DFT results

TiN(111), with a full layer of O in the places of the next N, and H on one O in three, carrying the product of O-H* + RuO4 → O* and (RuO4·H)*, reaction RuO3(OH)* + H2 → RuHO2(OH)2*, 10 Pa gas pressure, 0.93 nm² cell
functional: transition-state theory on rev-vdW-DF2//r²SCAN+rVV10
remark: not checked against measurements; a structure isn't fully relaxed; includes a rearrangement of the surface; the adsorbed molecule has a nearly broken bond; the product can fall back, so it assumes a further step that takes 1 s; the reference surface relaxed to a lower form
base-10 logarithm of the per-site net rate in s⁻¹ at 150 °C, assuming no competing reactions: -0.4
base-10 logarithm of the per-site net rate in s⁻¹ at 250 °C, assuming no competing reactions: -1.7
base-10 logarithm of the per-site net rate in s⁻¹ at 350 °C, assuming no competing reactions: -3.2
base-10 logarithm of the per-site net rate in s⁻¹ at 450 °C, assuming no competing reactions: -4.2

amorphous Ga2O3, Ga atom (bonded to 5 O at 1.85 to 2.02 Å) (the 3rd highest in coupling of 3 such), defect-free, quenched sample 2
functional: LAK on r²SCAN geometries
remark: such values missed their lab check; a learned potential made the glass
⁷¹Ga quadrupole coupling constant (C_Q): -15.5 MHz